DFT results

r2SCAN meta-GGA predicts that a free-standing 0.67 nm thick (100) film of NbP (space group I41md) (4 atomic layers, with 2.6 N atoms/nm² adsorbed in an ordered layer on the top face) (remark: magnetic here, unlike the bulk, perhaps spuriously) has a relaxed interlayer spacing (layers 1 and 2 from the top) of 1.630 Å, a relaxed interlayer spacing (layers 2 and 3 from the top) of 1.743 Å and a relaxed interlayer spacing (layers 3 and 4 from the top) of 1.549 Å.